First-principles data

compound & space group & case & method & remark & substitution energy [eV] \\
\hline
orthorhombic Zr$_5$SnGe$_2$ & Fmmm, orthorhombic & Al replacing Ge, 1-in-8 replacement & r2SCAN & - & 1.09 \\
tetragonal RbKBrI & P4/mmm, tetragonal & S replacing I, 1-in-8 replacement & r2SCAN & - & 2.55 \\
hexagonal MnNi$_3$ & P6$_3$/mmc, hexagonal & Fe replacing Mn, 1-in-6 replacement & AM05 & doubtful: it includes the strain energy of another functional's geometry & -0.25 \\
Al6C3N2 & R-3m & Co substituting for Al (next to 3 C), 1 in 18 & MACE-MPA-0 (machine-learned potential) & - & 2.15 \\
monoclinic In$_2$Al$_2$N$_3$Sb & Pm, monoclinic & C replacing N (site 3 of 6), 1-in-12 replacement & r2SCAN & - & 1.71 \\
γ-indium monoselenide & R3m, rhombohedral & Cu replacing Se (site 1 of 2), 1-in-14 replacement & r²SCAN+rVV10 & - & 3.60 \\
Au3Cu2Zn3 & P-62m & Pd substituting for Au, 1 in 9 & HSE06 & - & -0.78 \\
CaF2-type platinum dialuminide & - & Si replacing Pt, 1-in-8 replacement & PET-OMat-S (machine-learned potential) & - & 2.09 \\